| compound | space group | method | mean atomic volume [A^3/atom] |
|---|---|---|---|
| Ga3AlN4 | P3m1 | GFN1-xTB (tight binding) | 12.8 |
| K2PtC2 | P-3m1 | PBEsol | 23.2 |